Simulation summary

formula; system; functional; remark; energy of the substitutional Al above the most stable state of Al there [eV]; energy of the pair of substitutional Al and a vacancy on Cu sites above the most stable state of Al there [eV]
diffusive transport of aluminum along the Cu(111)/TiN(111) coincidence interface (TiN terminated by N); matched at 4:3 surface cells, rotated by 30°, TiN strained by -2.4% and -2.4%; RPBE; "the same calculation in r2SCAN missed its lab check; an idealized interface"; 0.00; 0.05